ZrSnO<sub>4</sub> [I-4m2], +2.4% biaxial strain in (001), no Poisson relaxation / HSE06+BSE / binding energy of the lowest zero-momentum exciton 0.430 eV / energy of the lowest optically active exciton 4.337 eV / n(589 nm) with excitonic effects 2.118
LaScTa2O8 [C2, no. 5] / G0W0+BSE (remark: doubtful) / binding energy of the lowest zero-momentum exciton 0.632 eV / energy of the lowest optically active exciton 5.563 eV / n(589 nm) with excitonic effects 2.182
CsSnSbBr<sub>6</sub> [P312] / HSE06+BSE / binding energy of the lowest zero-momentum exciton 1.021 eV / energy of the lowest optically active exciton 2.567 eV
CsCaTlF<sub>4</sub> [I4mm] / G0W0+BSE / binding energy of the lowest zero-momentum exciton 1.123 eV / energy of the lowest optically active exciton 5.748 eV / n(589 nm) with excitonic effects 1.705
Al<sub>3</sub>ScO<sub>6</sub> [R-3] / G0W0+BSE / binding energy of the lowest zero-momentum exciton 0.969 eV / energy of the lowest optically active exciton 6.384 eV / n(589 nm) with excitonic effects 1.825
RbNa<sub>2</sub>BN<sub>2</sub> [I4/mmm] / HSE06+BSE / binding energy of the lowest zero-momentum exciton 0.832 eV / n(589 nm) with excitonic effects 1.961
zircon-type hafnium silicate, uniaxial [001] strain of +1.5%, laterally clamped / HSE06+BSE / binding energy of the lowest zero-momentum exciton 1.008 eV / energy of the lowest optically active exciton 6.535 eV / n(589 nm) with excitonic effects 2.018
RbCdF2Cl [P4mm] / HSE06+BSE / binding energy of the lowest zero-momentum exciton 0.967 eV / n(589 nm) with excitonic effects 1.693